Computed values

The Sn_Bi defect (8-fold site) in BaCaZnBi2 (Cmc21) (1 in 12) was studied in r2SCAN, where its lattice parameter a equals 4.747 angstrom, its unit-cell edge length b equals 18.63 angstrom, its cell parameter along the c axis equals 7.519 angstrom, its ⟨dNN⟩ (dopant site, 8-fold coordination) equals 3.176 angstrom and its lattice volume change on a per-atom basis equals -0.414 %.

Within PBEsol, La2ScPt4Al3 (C222) is found to have a lattice parameter a of 6.082 angstrom, a unit-cell edge length b of 6.087 angstrom and a cell parameter along the c axis of 10.68 angstrom.